Simulation summary

Cd2MgS3 [P3m1], (11-20) surface, 4.1 Å film by HSE06@PBE → conduction band minimum below the vacuum level 3.40 eV
ZrVH4 [No. 166] by LAK (remark: doubtful) → magnetization M 0.31 Bohr magnetons per atom
YLuSe2F2 [No. 166], neutral F vacancy defect, 24-site supercell by DFT (PBE) → average displacement of first-nearest-neighbor atoms away from the defect site -0.261 Å, maximum host-atom displacement 0.639 Å
MgZnBr4 [P2/m], sheet, 1 layer by GLLB-SC → calculated minimum direct band gap 5.665 eV